Simulation summary

monoclinic HfO2 in P21/c, La on Hf's site next to interstitial H, charge -1, spin 1/2, about C1 symmetry, nucleus: H with 1 O at 0.98 Å, 1 Hf at 2.37 Å and 1 La at 2.83 Å, part of the defect, 2.37 Å from the atom with the most spin by PBEsol on HSE06 geometries (remark: this charge is never the stable one) => isotropic component of the ¹H hyperfine tensor 6.22 MHz, electron–nuclear dipolar coupling A_dip of ¹H (A∥ = A_iso + 2A_dip) 1.85 MHz, atomic spin population (Voronoi partitioning) 0.013 electrons